formula & symmetry & case & theory & remark & result \\
\hline
GeH3Cl & Cmc21 & - & PET-OMat-S+D3(BJ) (machine-learned potential) & - & mean atomic volume 15.8 Å³/atom \\
beta-acetonitrile (methyl cyanide) & - & +4.5% uniaxial strain along [010] & GLLB-SC & - & calculated energy gap 9.81 eV \\
ordered LaTa0.5Nb0.5O4 & P2 & +1.5% shear strain between [100] and [010] & HSE06 hybrid DFT & doubtful & electron effective mass 2.56 m_0 \\
Zr4Te5S3 & Cm & - & rev-vdW-DF2 & - & mean atomic volume 28.3 Å³/atom \\